r²SCAN+rVV10 predicts that orthorhombic MgCd₂Se₃ [#44] has a phonon thermal conductivity κph in the direction where it is highest, from the Boltzmann equation with r2SCAN at room temperature of 5.61 W m-1 K-1.

DFT (r2SCAN) predicts that cubic Pb₂Y₂O₇ [#227] has a magnetization M of 0.00 Bohr magnetons per atom.

DFT (r2SCAN) predicts that ScCu3Ga2 [P63/mmc] has a ρ_calc of 7.20 g/cm3, a ΔE vs. competing phases of 35 meV atom⁻¹, a cohesive energy of the solid of 3.88 eV atom⁻¹ and a DOS at EF of 0.30 per eV per atom.

hybrid DFT (HSE06) gives rhombohedral SrZr(BO₃)₂ [#148] a calculated smallest direct gap of 6.49 eV and a calculated fundamental gap including spin–orbit effects of 6.49 eV.

DFT (r2SCAN) predicts that monoclinic Ti₅MoN₆ [#12] has a bulk modulus B0 of 307 GPa.

DFT (r2SCAN) gives orthorhombic MnNiP [#62] a spectral width of the hyperbolic region of 0.00 eV, a CIELAB chroma C*ab of 4, a lightness L* of 75, an a* (redness/greenness) of -2, a CIE 1976 colour parameter b* of 3 and a lowest plasma energy Ep over electric-field directions of 2.35 eV.

DFT (r2SCAN) gives trigonal MgCdSeS [#156] a lattice contribution to the thermal conductivity along a at room temperature (Boltzmann transport, r2SCAN functional) of 10.69 W m-1 K-1, a lattice thermal conductivity along the b axis at room temperature (BTE, r2SCAN) of 10.69 W m-1 K-1, a c-axis phonon thermal conductivity κph at room temperature (Boltzmann transport equation, r²SCAN meta-GGA) of 7.53 W m-1 K-1, a phonon mean-free-path at a normalised accumulated thermal conductivity of 0.5 at room temperature (Peierls–Boltzmann equation, r²SCAN) of 39.9 nm, an isotope-pure κph at room temperature, averaged over directions (BTE, r2SCAN) of 9.97 W m-1 K-1 and a Γ_4ph/Γ_total of heat-carrying phonons at room temperature (r2SCAN, BTE) of 19.7 %.

r²SCAN+rVV10 predicts that monoclinic Bi₃SbS₆ [#11] has a ΔEf of -0.39 eV atom⁻¹.

a fit to the RPA's screening (on r²SCAN's bands) predicts that BaZn2O3 [Immm] has a range-separation parameter μ of 1.43 Å⁻¹.

DFT (r2SCAN) gives Al2GeSe [Pna21] a shear modulus G of 35 GPa and a Young's modulus of elasticity of 88 GPa.

DFT (r2SCAN) gives K2NiF4-type Ba₂SnO₄ a calculated bandgap of 3.45 eV.

G0W0@r²SCAN gives HfTi2Sb [P42/mmc] (start: r²SCAN) a G0W0 electron lifetime at 2 eV of 3.9 fs, a G0W0 electron inelastic mean free path at 2 eV of 1.1 nm, a hot-hole lifetime at 2 eV (G0W0) of 2.3 fs, a hole λ_inel (2 eV, G₀W₀) of 0.6 nm and a G0W0 electron inelastic mean free path at 5 eV of 0.4 nm.